rev-vdW-DF2//r2SCAN+rVV10 run on initially bare Mo(211), after adsorbing 4.1 S per nm², reaction H2S(g) → S(surface) + H2(g), 0.97 nm² cell (remark: r2SCAN+rVV10 missed its lab check; r2SCAN+rVV10's magnetism here may be an artefact) finished: mean reaction energy (from zero up to this coverage) = -2.87 eV
DD-RSH-CAM run on alpha-quartz GeO2 (P3121), Cl on O's site (remark: the host's gap may be too wide; this method missed its lab check) finished: transition level below conduction band (+1/-1) = 1.77 eV
DFT-r2SCAN run on N vacancy with added H and F near the interface of Si3N4 on Si(001), z = 0.1 Å into Si, with z = 0 at interface 1 (remark: one site in one model; the same calculation in HSE06 missed its lab check) finished: transition level above valence band of Si (+1/0) = 0.36 eV
r2SCAN+rVV10 run on one Ta adatom on the Au(111) surface biaxially compressed by 3% (remark: not checked against measurements; the adatom is only metastable, as it can enter the surface; the adatom is metastable, as it's lower once it enters or rearranges the surface; functionals disagree on its spin) finished: barrier for exchange with a surface atom = 0.094 eV
ωB97M-V/SMD//B3LYP-D4 run on In–N bond cleavage in In(OH)2(H2O)-NHIn(OH)2(H2O) (a cluster model of InN) by HF together with H3O⁺ in aqueous solution, microsolvated by 3 additional H2O, c(preassociated etchant) = 1 mol/L, entering ligand first adds to the metal center (remark: this method missed its lab check; the change with temperature is unreliable; the metal has fewer neighbors than in many solids, so may react far more easily than its film; the metal may hold too few waters; ωB97M-V's barriers on metals are below measured ones; forms with a further bridge, which can be much lower, were left out) finished: Gibbs energy barrier at 80 °C (largest rise from the reactants or any minimum reached first) = 81.0 kJ/mol, log10 of the Eyring rate per bond in s⁻¹ (80 °C, 1 mol/L of preassociated etchant) = 0.9
DFT-PBEsol run on amorphous Si2N2O with surface NH2 (1.7 nm⁻²), OH (3.4 nm⁻²) and NH (3.4 nm⁻²), band of the O-H stretch of OH bonded to Si (one mode per cell), lateral cell size 1.2 nm² (remark: one small patch, and a learned potential made the glass) finished: mean length of the stretching bonds = 0.973 Å
DD-RSH-CAM run on WO3 (P2_1/c), palladium interstitial (remark: a lower state may be missing; less sure for a partly filled d or f shell; this method missed its lab check) finished: transition level above valence band (+4/+3) = 1.71 eV, transition level below conduction band (+4/+3) = 2.15 eV
rev-vdW-DF2//r2SCAN+rVV10 run on adsorbate-free GaAs(110), neutral Be atom on Ga's site, 1.35 nm² slab cell (remark: r2SCAN+rVV10 missed its lab check) finished: segregation energy from the sixth atomic layer to the top atomic layer (negative if favourable) = 0.43 eV, segregation energy from the sixth atomic layer to the second atomic layer (negative if favourable) = 0.17 eV, segregation energy from the sixth atomic layer to the third atomic layer (negative if favourable) = 0.03 eV, segregation energy from the sixth atomic layer to the fourth atomic layer (negative if favourable) = 0.00 eV
DFT-PBEsol run on 4-atom Mg cluster on CH3-covered Si(111) with full coverage of one CH3 on each top-layer Si atom, most stable configuration found, no reaction with the surface (remark: the same calculation in r2SCAN+rVV10 missed its lab check) finished: binding energy per atom against isolated adatoms (positive if bound) = 0.43 eV, energy to detach one atom as an isolated adatom = 1.00 eV, energy per atom relative to the bulk metal = 1.23 eV, binding energy per atom against free atoms (positive if bound) = 0.49 eV, energy to split into adsorbed clusters of 2 and 2 atoms = 1.37 eV
DFT-HSE06 run on α-quartz SiO2 (P3221), P on Si's site next to interstitial H, net spin 1 μB at charge +1 and 0 μB at charge 0, in a metastable form at charge +1 (remark: one charge is never the lowest (negative U); one vibration describes it poorly; such values missed their lab check) finished: Huang Rhys factor (charge +1, from the geometry of charge 0) = 63, effective phonon energy (charge +1, along the +1/0 configuration coordinate) = 38 meV, Huang Rhys factor (charge 0, from the geometry of charge +1) = 43, effective phonon energy (charge 0, along the +1/0 configuration coordinate) = 88 meV, emission width at 0 K (electron capture at charge +1) = 0.57 eV
DFT-HSE06 run on tetragonal SrTiO3 (I4/mcm), vanadium (V, which isn't a vacancy) on Ti's site, charge -1, spin 1, about C1 symmetry, nucleus: Ti with 6 O at 1.84 to 2.04 Å, 3.85 Å from the atom with the most spin (remark: not checked against measurements; some of the distortion may be the host's own) finished: quadrupole coupling eQVzz/h of ⁴⁷Ti = -11.4 MHz, field-gradient asymmetry η = 0.26
PBEsol ΔSCF on r2SCAN geometries run on monoclinic ZrO2 (P21/c), Si on Zr's site next to Y on Zr's site, charge -1, atom: Si with 4 O at 1.64 to 1.70 Å, part of the defect (remark: such values missed their lab check; the frozen core may make Si's shifts 10 to 20% too large) finished: core-level Si 2p binding-energy shift (relative to Si on Zr's site at charge 0) = -0.30 eV
RPBE//rev-vdW-DF2 run on CO2 dissociation to CO + O on Ir(111) with 3.9 preadsorbed CO per nm², simulation cell of 1.03 nm² in the surface plane (remark: the reactant is unbound in this method, so this means little) finished: activation barrier from the adsorbed reactant = 1.36 eV
DFT-r2SCAN run on amorphous Ga-Zn oxide (Ga:Zn = 1:1), O atom (neighbours Ga at 1.84 Å (which has 3 O), Ga at 1.84 Å (4 O), Zn at 2.03 Å (4 O); 3.35 Å from the defect) at an O vacancy holding one H (charge 0; as H on metal; the missing O was bonded to 3 Ga; nearest metals Ga at 1.6 Å, Ga at 2.0 Å, Ga at 2.1 Å, Zn at 3.2 Å and Zn at 3.3 Å) (remark: a learned potential made the glass; it may ionize in a larger cell; this form is never the stable one in HSE06) finished: net s spin on the atom (in its PAW sphere) = 0.008 electrons, net p spin on the atom (in its PAW sphere) = 0.057 electrons
G0W0@ωB97X-D3(BJ)//ωB97X-D3(BJ) run on gaseous GeMe3(OAc), name: (acetato)trimethylgermane (remark: not checked against measurements) finished: binding energy of occupied level 17 (counted from the highest, with levels of like energy grouped) = 22.3 eV, binding energy of occupied level 18 (counted from the highest, with levels of like energy grouped) = 23.2 eV, binding energy of occupied level 19 (counted from the highest, with levels of like energy grouped) = 24.0 eV, binding energy of occupied level 20 (counted from the highest, with levels of like energy grouped) = 30.3 eV, binding energy of occupied level 21 (counted from the highest, with levels of like energy grouped) = 32.8 eV
transition-state theory on PBEsol with r2SCAN+rVV10's prefactor run on a single Ir adatom on graphene under 1.5% of biaxial tension (remark: the same calculation in r2SCAN+rVV10 missed its lab check on barriers) finished: rate per path of hopping in the easiest direction (25 °C) = 1.1e+10 s⁻¹, rate per path of hopping in the easiest direction (100 °C) = 2.9e+10 s⁻¹
DFT-HSE06 run on anatase TiO2 (I41/amd), Sc on Ti's site, net spin 0 μB at charge +1 and 1 μB at charge 0 (remark: the same atoms are lower as another defect; the spin is unsure; may be a broken-symmetry spin state; such values missed their lab check) finished: effective phonon energy (charge +1, along the +1/0 configuration coordinate) = 38 meV, relaxation energy (charge 0, from the geometry of charge +1) = 1.47 eV, Huang Rhys factor (charge 0, from the geometry of charge +1) = 31, effective phonon energy (charge 0, along the +1/0 configuration coordinate) = 43 meV, emission width at 0 K (electron capture at charge +1) = 0.63 eV
DFT-r2SCAN run on Pt (Fm-3m), interstitial bromine diffusion, highest-energy transition state of 3D migration, Br neighboring 8 Pt, host Pt off-site (remark: run without spin, though r2SCAN would give the crystal moments) finished: vibrational energy ħω of Br in the fixed host (lower of two modes across the path) = 26 meV, vibrational energy ħω of Br in the fixed host (higher of two modes across the path) = 40 meV
r2SCAN+rVV10 + transition-state theory with a kT/h prefactor run on SiO2 on fully strained Si0.5Ge0.5(001) (a_∥ = a_Si), Si dangling bond (backed by two Si and one Ge, a centre of the Pb family) near the interface, 0.9 Å into the Si0.5Ge0.5 from interface 1, total charge 0, reaction: Si-Cl + H2O → Si-OH + HCl (remark: one path at one site in one model; not checked against measurements) finished: log10 of the zero-point-corrected forward rate per second (at 125 °C) = 4.8, log10 of the zero-point-corrected forward rate per second (at 400 °C) = 8.4, log10 of the zero-point-corrected reverse rate per second (at 125 °C) = 9.5, log10 of the zero-point-corrected reverse rate per second (at 400 °C) = 11.1
DD-RSH-CAM run on GaAlSb2 (P-4m2), rhodium dopant on an aluminum site, atomically ordered alloy (remark: a lower state may be missing; unreliable, as a larger cell changes the relaxation energy greatly) finished: relaxation energy (electron capture at charge +1) = 0.27 eV, mean phonon energy (electron capture at charge +1) = 13 meV
ωB97M-V//r2SCAN+rVV10 run on BCl3 adsorbed on β-Si3N4(0001) with 6.0 Si-H and 6.0 NH per nm², coverage 0.67 per nm², intact (remark: not checked against measurements) finished: adsorption energy (negative if bound) = -0.64 eV
DFT-r2SCAN run on gallium zinc oxide (amorphous, 1 Ga per 5 Zn), H atom (of a hydroxyl; nearest O at 0.995 and 1.65 Å; its O has Zn at 2.04 Å (which has 4 O), Zn at 2.12 Å (5 O), Zn at 2.34 Å (4 O)) at interstitial H (charge -1; as a hydroxyl; nearest metals Zn at 2.3 Å, Zn at 2.4 Å, Zn at 2.5 Å, Ga at 2.5 Å and Zn at 2.7 Å) (remark: such values missed their lab check, which had only other elements; a learned potential made the glass; metals trap two of the electrons, and in HSE06 such forms are almost never as stable as charge +1; includes a lasting rearrangement of the glass) finished: quadrupole coupling C_Q of ²H = 0.202 MHz, field-gradient asymmetry η = 0.05
DFT-r2SCAN run on CdS (P63mc), wurtzite structure, in tension along [2-1-10], other stresses relaxed finished: strain energy (at 15% tensile strain) = 68.0 meV/atom, strain energy (at 15.6% tensile strain) = 72.7 meV/atom, strain energy (at 16.2% tensile strain) = 77.6 meV/atom, strain energy (at 17.5% tensile strain) = 87.4 meV/atom, strain energy (at 19.1% tensile strain) = 99.7 meV/atom, strain energy (at 19.5% tensile strain) = 103.3 meV/atom
RPBE ΔSCF on r2SCAN+rVV10 geometries run on TaN(100) (cubic, clean, distorted), surface Ta atom (bonded to 4 N, and to Cl of the adsorbate; 0.1 Å above the adsorbate-free surface's top heavy atom) beside reacted SiCl2 (split into ClSi (on N and Ta) and Cl (on Ta)), 0.65 nm⁻² coverage (remark: its lab check passed, but had no case like this; the thin slab distorts; the surface is metastable, as it has a lower form; includes a rearrangement of the slab; the slab is probably too thin, so it may be 0.4 eV off; other products may be lower) finished: core-level Ta 4f7/2 binding-energy shift (relative to the substrate's own line) = -0.03 eV